[DFT-r2SCAN] Sr3CaCu4O8 (Pmmm), (010) surface, ending in half a plane of Cu4O4 over Sr3CaO4: E_surf = 1.08 J/m2
[DFT-r2SCAN] cubic zirconium diphosphate (Pa-3), (100) facet, terminated by O over P: E_surf = 0.85 J/m2
[DFT-r2SCAN] Fe3B2 (P4/mbm), (100) facet, terminated by half a plane of Fe over B: E_surf = 3.07 J/m2
[DFT-r2SCAN] tellurium trioxide (TeO3) (Pnna), (010) facet, terminated by half a plane of O over O and Te: E_surf = 0.91 J/m2
[DFT-r2SCAN] Sr2Rh (Fm-3m), (111) facet, terminated by Sr over Rh: E_surf = 0.48 J/m2
[r2SCAN+rVV10] Tl2HgSnSe4 (I-42m), (100) facet, terminated by 2 Se over Tl2HgSn: E_surf = 0.32 J/m2
[DFT-r2SCAN] Zr2Au (I4/mmm), (001) surface, ending in half a plane of Au over Zr: E_surf = 1.50 J/m2
[DFT-r2SCAN] hcp dysprosium, (10-11) facet, terminated by Dy over Dy: E_surf = 1.04 J/m2
[DFT-r2SCAN] RuPdAl2 (P4/mmm), (001) facet, terminated by half a plane of Pd over Al: E_surf = 2.10 J/m2
[DFT-r2SCAN] L12 TaIr3 (Pm-3m), (111) surface, ending in TaIr3 over TaIr3: E_surf = 2.92 J/m2
[DFT-r2SCAN] Ruddlesden-Popper K3Cu2F7, (001) facet, terminated by F over K: E_surf = 0.21 J/m2
[r2SCAN+U] Cr2SnTeO8 (Cmmm), (112) facet, terminated by 4 O over Cr2SnTe: E_surf = 1.77 J/m2
[DFT-r2SCAN] defect chalcopyrite manganese thiogallate, (100) facet, terminated by half a plane of S over half a plane of S and MnGa2: E_surf = 0.64 J/m2
[DFT-r2SCAN] La2Pd4InGa (P-3m1), (10-10) facet, terminated by half a plane of InGa over LaPd2: E_surf = 1.17 J/m2
[DFT-r2SCAN] strontium gallate (SrGa2O4) (P2_1/c), (010) facet, terminated by O over 2 O: E_surf = 1.28 J/m2
[DFT-r2SCAN] SrSi2O5 (Cmce), (001) facet, terminated by Sr over 2 O: E_surf = 0.41 J/m2
[DFT-r2SCAN] Nb5Ga3 (I4/mcm), (110) facet, terminated by half a plane of Ga over 2 Nb: E_surf = 2.40 J/m2
[DFT-r2SCAN] SrTm2S4 (Pnma), (001) facet, terminated by S over S and Sr: E_surf = 0.75 J/m2
[r2SCAN+rVV10] BaWS4 (P2_1/c), (010) facet, terminated by S over S and S: E_surf = 0.22 J/m2
[DFT-r2SCAN] TiNb2O7 (Cm), (010) surface, ending in TiNb2O7 over TiNb2O7: E_surf = 0.96 J/m2
[r2SCAN+U] trirutile-type nickel antimonate, (001) facet, terminated by half a plane of NiO2 over SbO2: E_surf = 1.77 J/m2
[DFT-r2SCAN] HfCoP (Pnma), (001) facet, terminated by Co over P: E_surf = 2.29 J/m2
[DFT-r2SCAN] CaSn (Cmcm), (110) surface, ending in Ca over Sn: E_surf = 0.83 J/m2
[DFT-r2SCAN] Na2ZnB6O11 (C2/c), (100) facet, terminated by half a plane of ZnO over O: E_surf = 0.68 J/m2